| formula | space group | case | method | computed band gap [eV] |
|---|---|---|---|---|
| RuCrP₂ | Pmc2₁ | - | PBEsol+DMFT | 0.00 |
| CuBC₄N₄ | P4̄3m | - | LAK | 3.35 |
| Ca₈Ir | Fm3̄m | - | TPSS | 0.00 |
| Na₃BiSe₄ | C2/m | lattice parameters set to Ag₃BiSe₄ values | HSE | 0.00 |